Simulation summary

Calculations on orthorhombic CsZnFeF6 (Imma) (element: Fe) with PBEsol+U+V yield an average Hubbard interaction ⟨U⟩ by the linear-response (LR) method of 5.36 eV, an average metal–ligand intersite Hubbard V from linear response of 1.35 eV and a d-orbital contribution to the valence band maximum from PBEsol+U+V of 6 %.
Calculations on CrBr3 (R-3) (element: Cr) with PBEsol+U+V yield an average Hubbard interaction ⟨U⟩ by the linear-response (LR) method of 5.87 eV, an average metal–ligand intersite Hubbard V from linear response of 0.28 eV and a d-orbital contribution to the valence band maximum from PBEsol+U+V of 2 %.
Calculations on orthorhombic LaMoO3 (Pnma) (element: Mo) with PBEsol+U+V yield an average Hubbard interaction ⟨U⟩ by the linear-response (LR) method of 4.52 eV, an average metal–ligand intersite Hubbard V from linear response of 0.84 eV and a d-orbital contribution to the valence band maximum from PBEsol+U+V of 51 %.
With PBEsol+U+V, we obtain for monoclinic CoFeF6 (P2/m) (element: Co) an average Hubbard interaction ⟨U⟩ by the linear-response (LR) method of 7.08 eV, an average metal–ligand intersite Hubbard V from linear response of 1.65 eV and a d-orbital contribution to the valence band maximum from PBEsol+U+V of 6 %.
With PBEsol+U+V, we obtain for MnCrSe2Br (Pnma) (element: Cr) an average Hubbard interaction ⟨U⟩ by the linear-response (LR) method of 6.58 eV, an average metal–ligand intersite Hubbard V from linear response of 0.38 eV and a d-orbital contribution to the valence band maximum from PBEsol+U+V of 5 %.
With PBEsol+U+V, we obtain for cubic Cs2AgFeCl6 (element: Fe) an average Hubbard interaction ⟨U⟩ by the linear-response (LR) method of 5.54 eV and an average metal–ligand intersite Hubbard V from linear response of 0.37 eV.
With PBEsol+U+V, we obtain for powellite (CaMoO4) (element: Mo) an average Hubbard interaction ⟨U⟩ by the linear-response (LR) method of 3.72 eV, an average metal–ligand intersite Hubbard V from linear response of 1.34 eV and a d-orbital contribution to the valence band maximum from PBEsol+U+V of 0.0 %.
With PBEsol+U+V, we obtain for tetragonal LiMnSbO4 (P4/nmm) (element: Mn) an average Hubbard interaction ⟨U⟩ by the linear-response (LR) method of 6.36 eV, an average metal–ligand intersite Hubbard V from linear response of 0.66 eV and a d-orbital contribution to the valence band maximum from PBEsol+U+V of 15 %.
With PBEsol+U+V, we obtain for rhombohedral MnTcO3 (R-3) (element: Tc) an average Hubbard interaction ⟨U⟩ by the linear-response (LR) method of 4.62 eV, an average metal–ligand intersite Hubbard V from linear response of 1.03 eV and a d-orbital contribution to the valence band maximum from PBEsol+U+V of 35 %.
With PBEsol+U+V, we obtain for triclinic CuMn(CO3)2 (P-1) (element: Cu) an average Hubbard interaction ⟨U⟩ by the linear-response (LR) method of 9.50 eV, an average metal–ligand intersite Hubbard V from linear response of 0.97 eV and a d-orbital contribution to the valence band maximum from PBEsol+U+V of 19 %.
Calculations on monoclinic MgV3O4 (C2/m) (element: V) with PBEsol+U+V yield an average Hubbard interaction ⟨U⟩ by the linear-response (LR) method of 5.90 eV, an average metal–ligand intersite Hubbard V from linear response of 0.72 eV and a d-orbital contribution to the valence band maximum from PBEsol+U+V of 76 %.
With PBEsol+U+V, we obtain for CoCrO(PO4) (C2/c) (element: Cr) an average Hubbard interaction ⟨U⟩ by the linear-response (LR) method of 6.59 eV, an average metal–ligand intersite Hubbard V from linear response of 1.23 eV and a d-orbital contribution to the valence band maximum from PBEsol+U+V of 18 %.